Simulation summary

When CdS [P63mc] is calculated with HSE06@PBE, the calculated band gap Eg is 2.05 eV. Experimentally, CdS (phase not stated) has a band gap of 2.4 eV (bulk crystal).